## WSiC₂ in No. 156, B dopant on a C site (next to 3 Si and 1 W), 1 in 18
DFT-PBE results
remark: doubtful: it includes the strain energy of another functional's geometry
substitution energy: 0.8 eV

## GeSe, Sb dopant on a Se site in a sheet, 1 in 18
PET-OMat-S (machine-learned potential) results
substitution energy: 1.3 eV

## CdSnSb2 in R3m, P substituting for Sb (next to 1 Cd and 3 Sn), 1 in 14
DFT-r2SCAN results
remark: doubtful: it includes the strain energy of another functional's geometry
substitution energy: 0.4 eV

## CoAg2Al3 in P3m1, Ge substituting for Al (site 3 of 3), 1 in 12
SCAN results
remark: doubtful: it includes the strain energy of another functional's geometry
substitution energy: 0.7 eV

## layered hexagonal AlN in No. 194, C dopant on a N site, 1 in 24
vdW-DF2 results
remark: doubtful: it includes the strain energy of another functional's geometry
substitution energy: 4.2 eV

## MnP-type PtSi, Pd dopant on a Pt site, 1 in 16
SevenNet-0 (machine-learned potential) results
substitution energy: 0.2 eV

## fluorite-type PtAl₂ in No. 225, Pb dopant on an Al site, 1 in 16
DFT-PBE results
substitution energy: 1.9 eV

## Na₄Au₂CSe in No. 38, Te dopant on a Se site, 1 in 4
MACE-MPA-0 (machine-learned potential) results
substitution energy: 0.6 eV

## LuScPt2Bi2 in R3m, Zn substituting for Pt (next to 4 Bi, 3 Lu and 1 Sc), 1 in 8
DFT-PBE results
substitution energy: 3.0 eV

## Ti₂AlC MAX phase in No. 194, B dopant on a C site, 1 in 8
PET-OMat-S (machine-learned potential) results
substitution energy: 1.4 eV

## SnSi₃ in No. 115, As dopant on a Sn site, 1 in 8
DFT-PBE results
remark: doubtful
substitution energy: 0.2 eV

## SnSi₃O₈ in No. 65, N dopant on an O site (next to 3 Si), 1 in 32
DFT-PBEsol results
substitution energy: 4.2 eV